First-principles data

Cu2 O1 [P2₁/m] | DFT-r2SCAN | elastic stiffness C44: 75.6 GPa | elastic stiffness C55: 24.0 GPa | elastic stiffness C66: 17.8 GPa | elastic stiffness C15: 10.8 GPa | elastic stiffness C25: 13.6 GPa | elastic stiffness C35: 41.8 GPa
Mg2As [I4/mmm] | DFT-r2SCAN | elastic stiffness C11: 101 GPa | elastic stiffness C12: 29.3 GPa | elastic stiffness C13: 41.8 GPa | elastic stiffness C33: 126 GPa | elastic stiffness C44: 35.2 GPa | elastic stiffness C66: 42.3 GPa
B1 Ga2 Ir3 Mg3 [P6̄2m] | DFT-r2SCAN | elastic stiffness C11: 273 GPa | elastic stiffness C12: 113 GPa | elastic stiffness C13: 112 GPa | elastic stiffness C33: 178 GPa | elastic stiffness C44: 71.7 GPa
Hg3 S4 Tl2 [C2/c] | r²SCAN+rVV10 | elastic stiffness C11: 40.7 GPa | elastic stiffness C12: 27.3 GPa | elastic stiffness C13: 15.0 GPa | elastic stiffness C22: 63.5 GPa | elastic stiffness C23: 22.6 GPa | elastic stiffness C33: 34.2 GPa
Cu1 Mg11 Y1 [C2/m] | DFT-r2SCAN | elastic stiffness C44: 42.4 GPa | elastic stiffness C55: 31.8 GPa | elastic stiffness C66: 28.4 GPa | elastic stiffness C15: 1.2 GPa | elastic stiffness C25: -4.4 GPa | elastic stiffness C35: 1.4 GPa
CaS₂O₃·6H₂O [P1̄] | r²SCAN+rVV10 | elastic stiffness C11: 56.4 GPa | elastic stiffness C12: 20.3 GPa | elastic stiffness C13: 23.4 GPa | elastic stiffness C22: 55.2 GPa | elastic stiffness C23: 25.9 GPa | elastic stiffness C33: 58.2 GPa
ordered Ta₀.₅Nb₀.₅Sb₂ [Cm] | DFT-r2SCAN | elastic stiffness C44: 103 GPa | elastic stiffness C55: 74.0 GPa | elastic stiffness C66: 67.3 GPa | elastic stiffness C15: 5.3 GPa | elastic stiffness C25: 14.5 GPa | elastic stiffness C35: -10.4 GPa
Ga1 Yb2 [Pnma] | DFT-r2SCAN | elastic stiffness C44: 27.9 GPa | elastic stiffness C55: 21.7 GPa | elastic stiffness C66: 29.1 GPa
Hf1 Ir2 La1 Nb1 [I4̄m2] | DFT-r2SCAN | elastic stiffness C11: 233 GPa | elastic stiffness C12: 114 GPa | elastic stiffness C13: 112 GPa | elastic stiffness C33: 197 GPa | elastic stiffness C44: 33.4 GPa | elastic stiffness C66: 66.3 GPa
Cu1 Ga1 Ir1 Pt1 [F4̄3m] | DFT-r2SCAN | elastic stiffness C11: 284 GPa | elastic stiffness C12: 212 GPa | elastic stiffness C44: 113 GPa
Co2 Fe3 Pt4 [C2/m] | DFT-r2SCAN | elastic stiffness C44: 135 GPa | elastic stiffness C55: 63.4 GPa | elastic stiffness C66: 112 GPa | elastic stiffness C15: 20.1 GPa | elastic stiffness C25: 8.1 GPa | elastic stiffness C35: -23.5 GPa
Al2 Cu3 Pd1 Ti2 [P4̄m2] | DFT-r2SCAN | elastic stiffness C11: 266 GPa | elastic stiffness C12: 57.3 GPa | elastic stiffness C13: 141 GPa | elastic stiffness C33: 187 GPa | elastic stiffness C44: 106 GPa | elastic stiffness C66: 24.5 GPa
MgHfNiCu [F-43m] | DFT-r2SCAN | elastic stiffness C11: 180 GPa | elastic stiffness C12: 99.1 GPa | elastic stiffness C44: 68.1 GPa
hohmannite (Fe₂O(SO₄)₂·8H₂O) [P1̄] | r²SCAN+U+rVV10 | elastic stiffness C24: 3.2 GPa | elastic stiffness C25: 3.6 GPa | elastic stiffness C26: 0.4 GPa | elastic stiffness C34: 9.5 GPa | elastic stiffness C35: 3.6 GPa | elastic stiffness C36: 4.0 GPa
Ce2 F4 Se1 [R3̄m] | r²SCAN+U | elastic stiffness C11: 185 GPa | elastic stiffness C12: 96.9 GPa | elastic stiffness C13: 46.2 GPa | elastic stiffness C33: 170 GPa | elastic stiffness C44: 36.7 GPa | elastic stiffness C14: 8.5 GPa
Mn2ScTaO6 [P21/c] | r²SCAN+U | elastic stiffness C44: 79.0 GPa | elastic stiffness C55: 82.5 GPa | elastic stiffness C66: 93.4 GPa | elastic stiffness C15: 4.7 GPa | elastic stiffness C25: 4.6 GPa | elastic stiffness C35: -6.9 GPa
double perovskite Ca₂CoTeO₆ | r²SCAN+U | elastic stiffness C11: 231 GPa | elastic stiffness C12: 100 GPa | elastic stiffness C13: 106 GPa | elastic stiffness C22: 238 GPa | elastic stiffness C23: 110 GPa | elastic stiffness C33: 224 GPa
Si3 Sr2 Zn6 [P6̄2m] | DFT-r2SCAN | elastic stiffness C11: 145 GPa | elastic stiffness C12: 42.2 GPa | elastic stiffness C13: 24.2 GPa | elastic stiffness C33: 141 GPa | elastic stiffness C44: 42.2 GPa
F4 O2 Zn2 [C2/m] | r²SCAN+rVV10 | elastic stiffness C11: 106 GPa | elastic stiffness C12: 41.5 GPa | elastic stiffness C13: 15.4 GPa | elastic stiffness C22: 104 GPa | elastic stiffness C23: 17.3 GPa | elastic stiffness C33: 26.1 GPa
B4 Mo3 Ta3 [Amm2] | DFT-r2SCAN | elastic stiffness C11: 523 GPa | elastic stiffness C12: 175 GPa | elastic stiffness C13: 181 GPa | elastic stiffness C22: 546 GPa | elastic stiffness C23: 180 GPa | elastic stiffness C33: 542 GPa
Ag1 Al1 Ge1 O4 [I4̄] | DFT-r2SCAN | elastic stiffness C11: 116 GPa | elastic stiffness C12: 56.9 GPa | elastic stiffness C13: 66.7 GPa | elastic stiffness C33: 94.9 GPa | elastic stiffness C44: 30.1 GPa | elastic stiffness C66: 30.6 GPa
As2 Mo1 O9 Rb2 [P1̄] | DFT-r2SCAN | elastic stiffness C24: -0.5 GPa | elastic stiffness C25: 4.8 GPa | elastic stiffness C26: 7.6 GPa | elastic stiffness C34: 1.9 GPa | elastic stiffness C35: 10.5 GPa | elastic stiffness C36: -1.5 GPa
ordered NiGa₀.₂₅Al₀.₇₅ [R3] | DFT-r2SCAN | elastic stiffness C15: 0.0 GPa
Ni4Cu [I4/m] | DFT-r2SCAN | elastic stiffness C11: 309 GPa | elastic stiffness C12: 145 GPa | elastic stiffness C13: 169 GPa | elastic stiffness C33: 281 GPa | elastic stiffness C44: 132 GPa | elastic stiffness C66: 107 GPa